First-principles data

Formula; Symmetry; Case; Method; Remark; Net magnetic moment [μB per atom]
Cu₄NiRh(1 1 0) slab; No. 123; 3.6 Å slab; r²SCAN; -; 0.31
Co₂Ir₂Ru; -; (0001)-oriented film, thickness ≈ 10 Å, indices referred to the ordered cell, Rh substituted for the outermost Ir; optB86b-vdW; -; 0.79
RbCrVCl6; P312; (11-20) surface, 6.2 Å film; LDA; -; 0.67
Sn₂CuZnO₆; No. 146; -; TASK; -; 0.10
Pt₂Fe₂V; No. 12; -; GGA-PBEsol; doubtful; 0.90
NiRh₂; No. 164; -; GGA-PBEsol; -; 0.21
Ni₄MnGe(1 0 0) slab; No. 12; 15.0 Å slab; r2SCAN+rVV10; -; 0.85
TlCrVI6; P312; -; LDA+U+SOC; -; 0.67
Pt₈Mn; No. 139; -; BEEF-vdW; -; 0.54
Mn₂NbZr(1 1 0) slab; No. 123; 6.5 Å slab; GGA-PBEsol; -; 0.62
CoRu₃Sc₄(1 0 0) slab; No. 139; 6.7 Å slab; r²SCAN; -; 0.28
Au₄AgDy; No. 119; -; r²SCAN; -; 0.77
VWO₄(0 1 0) slab; No. 60; 16.6 Å slab; MGGAC; "not the ground state; doubtful: the cells may be in different spin or electronic states, so their differences needn't come from the stated change"; 0.39
Mn6Fe6CoNi2; Cm; -; r²SCAN; doubtful: the cell isn't fully relaxed; 2.79
MnCaCsCl₆; No. 5; -; LDA; -; 0.44
Ga₄Co₅Mn; No. 123; -; r²SCAN; doubtful; 0.48
Co4Ni3; P63/m; (0001) surface, 4.0 Å film; HSE; -; 1.57
AuPdV(1 1 0) slab; No. 107; 3.9 Å slab; HSE; doubtful; 0.95
VHf₄S₈Se₂; No. 8; 2D form, 2-layer stack; HSE06+D3(BJ); -; 0.07
Co₇Rh₃(1 1 0) slab; No. 38; 7.8 Å slab; WC; -; 1.44
IrNi3; P4/mmm; -; r²SCAN; -; 0.74
Co₄Ir₆RuMo; No. 2; -; vdW-DF-cx; -; 0.22
NiCo₂Fe₂; No. 160; -; HSE12s; -; 2.32
Mn₆V₅Ge(0 1 0) slab; No. 65; 18.1 Å slab; r2SCAN+rVV10; doubtful; 0.50
Ni₅IrCoMn₂; No. 8; -; GGA-PBEsol; -; 0.98
MnW₂Ti; -; (110)-oriented film, thickness ≈ 9 Å; GGA-PBEsol; -; 0.23
NiCo₄Fe; No. 156; -; r²SCAN; -; 1.75
MoFeO₄Cl; No. 129; 2D form, 1-layer; TASK; not the ground state; 0.71
CoFe₄Mn₂(112̄0) slab; No. 160; 4.9 Å slab; r²SCAN; -; 3.10
Al₃Ni₂Mn; -; (110)-oriented film, about 8 Å thick, with zinc in place of the outermost aluminum; HSE; -; 0.65
NiPdF₂(112̄0) slab; No. 166; 5.7 Å slab; r²SCAN; -; 0.35
Co₂RhFe(1 0 0) slab; No. 119; 3.6 Å slab; r2SCAN+rVV10; -; 2.09